First-principles data

AgCu₂PS₄ (space group Pmn2₁, no. 31), -0.8% biaxial strain in the (001) plane; mBEEF; computed electronic band gap 1.7 eV
Sn₂CGe (space group R3m, no. 160); mBEEF; DOS near EF (about ±0.2 eV) 0.096 states/eV per atom
wurtzite ZnO (space group P63mc), +2% uniaxial strain along [11-20], other dimensions held; HISS; computed electronic band gap 3.4 eV; vs experiment: unstrained ZnO (wurtzite, P63mc): band gap 3.37 eV (bulk)
B3PAsSb (space group Cm), -0.8% uniaxial strain along [100]; HLE17; computed direct gap Eg,dir 1.643 eV
ordered WSe₁.₂₅Te₀.₇₅ (space group P3m1, no. 156), +3% uniaxial strain along [1-100], other dimensions held; r²SCAN0; computed electronic band gap 1.4 eV
ordered Al₀.₇₅Ga₀.₂₅P₀.₂₅As₀.₇₅ (space group R3m, no. 160); DFT-PBEsol; Debye characteristic temperature from elastic data 390.8 K
B₂CSe (space group I-42d, no. 122); RPA@r²SCAN; formation energy 0.0 eV per atom
CsNaSe (space group P-6m2, no. 187); r²SCAN+D3(BJ); formation energy -1.2 eV per atom
Zr₃NiO (space group Cmcm, no. 63), +2% biaxial strain in the (001) plane, other dimensions held; MACE-MPA-0 (machine-learned potential) (remark: without LO-TO splitting); highest optical phonon frequency at Γ 323 1/cm
NbTi₂Mo (space group Fm-3m, no. 225); RPA@r²SCAN; formation energy 0.1 eV per atom
CaAu₂AgZn₂ (space group P-3m1, no. 164), -2% biaxial strain in the (0001) plane; DFT-r2SCAN (remark: without LO-TO splitting); highest optical phonon frequency at Γ 197 1/cm
NbV3C4 (space group Pm-3m); DFT-PBEsol; bulk modulus K 320 GPa
NaLaIn₂Cl₆ (space group R3, no. 146); PET-MAD-S 1.6 (machine-learned potential); Hill shear modulus 6.44 GPa; polycrystalline Young's modulus (Hill) 16.84 GPa; single-crystal elastic constant C11 25.12 GPa; single-crystal elastic constant C12 14.42 GPa; single-crystal elastic constant C13 9.31 GPa; single-crystal elastic constant C33 18.21 GPa
Ca4SeS5 (space group Cm); OFR2; formation energy -1.7 eV per atom
α-B (space group R-3m), -1.2% biaxial strain in the (0001) plane; r²SCAN+D4 (remark: without LO-TO splitting); highest optical phonon frequency at Γ 1217 1/cm
Cu2CdSiSe4 (space group Pmn21), +6.75% shear strain between [100] and [001]; PET-OMat-S (machine-learned potential); lowest zone-center optical phonon frequency (negative if imaginary) 29.48 1/cm
NaBiSTe (space group R3m, no. 160); DFT-PBEsol (remark: without LO-TO splitting); highest optical phonon frequency at Γ 200 1/cm
YCuZn₄ (space group R3m, no. 160); WC; formation energy -0.2 eV per atom
K₂PdF₆ (space group P-3m1, no. 164); DD-r²SCANH; computed electronic band gap 7.3 eV
Sc3InN4 (space group Pm-3m), at 3 GPa; DFT-PBEsol (remark: without LO-TO splitting); highest optical phonon frequency at Γ 542 1/cm
ordered InSbS₁.₅Te₁.₅ (space group R-3m, no. 166), on the lattice of Bi2Sb2S3Te3; r²SCAN+D3(BJ) (remark: doubtful); DOS near EF (about ±0.2 eV) 0.277 states/eV per atom
ordered Sr₀.₅Ba₀.₅O₂ (space group C2/m, no. 12); DFT-HSE06; computed electronic band gap 4.1 eV
ZrIrSi (space group Pnma, no. 62); DFT-PBEsol; Hill shear modulus 119.0 GPa; polycrystalline Young's modulus (Hill) 302.2 GPa; Poisson's ratio νH in the Hill approximation 0.270; longitudinal sound velocity vl (polycrystalline) 5.883 km/s; vt (polycrystal) 3.302 km/s; Debye characteristic temperature from elastic data 435.9 K
CsRbLi₄Cl₆ (space group C2/m, no. 12); SevenNet-0+D3(BJ) (machine-learned potential); formation energy -2.0 eV per atom